DFT results

1. zirconium silicide Zr5Si4 [P63/mcm, hexagonal], In-for-Si substitution (13-fold site), substituted fraction x = 1/16: r2SCAN+SOC electronic density of states near the Fermi level (within about 0.4 eV) 0.532 states/eV per atom
2. La2Zn2In intermetallic [P4/mbm, tetragonal]: r²SCAN electronic density of states near the Fermi level (within about 0.4 eV) 0.762 states/eV per atom
3. Hf2V3Pt intermetallic [R-3m, rhombohedral], neutral antisite Pt on the Hf sublattice, cell size N_atoms = 24: r²SCAN electronic density of states near the Fermi level (within about 0.4 eV) 0.993 states/eV per atom
4. V5BGe3 [P63/mcm], Cr substituting for V (8-fold site), 1 in 20: SCAN+rVV10 electronic density of states near the Fermi level (within about 0.4 eV) 0.723 states/eV per atom
5. WMo2Cr intermetallic [P4/mmm, tetragonal]: r2SCAN-L electronic density of states near the Fermi level (within about 0.4 eV) 0.700 states/eV per atom
6. Zr4AsSe5 [C2/m, monoclinic]: HSE12s electronic density of states near the Fermi level (within about 0.4 eV) 0.320 states/eV per atom
7. PtAu intermetallic [P63/mmc, hexagonal], (10-10) face, 12.1 Å thick film: MVS electronic density of states near the Fermi level (within about 0.4 eV) 0.607 states/eV per atom
8. TaMo intermetallic [P4mm, tetragonal], neutral N in an interstitial position, cell size N_atoms = 24: TASK electronic density of states near the Fermi level (within about 0.4 eV) 0.489 states/eV per atom
9. Hf3Rh2In3 intermetallic [P31m, trigonal], neutral antisite Rh on the Hf sublattice, cell size N_atoms = 48: r2SCAN-L electronic density of states near the Fermi level (within about 0.4 eV) 0.470 states/eV per atom
10. CuTeSe [P213, cubic], P-for-Se substitution, P doping level: 25%: PBEsol+SOC electronic density of states near the Fermi level (within about 0.4 eV) 0.614 states/eV per atom
11. Co3CuAl4 intermetallic [P4/mmm, tetragonal], neutral antisite Cu on the Al sublattice (8-fold site), cell size N_atoms = 32: DFT-LDA electronic density of states near the Fermi level (within about 0.4 eV) 0.454 states/eV per atom
12. NbWSi2C4 [P3m1, trigonal]: r2SCAN+D3(BJ)-ATM electronic density of states near the Fermi level (within about 0.4 eV) 0.336 states/eV per atom